| Formula | Space group | Theory | Volume per atom [Å³/atom] |
|---|---|---|---|
| LiNiO2 | P4/mmm | LDA+U | 7.4 |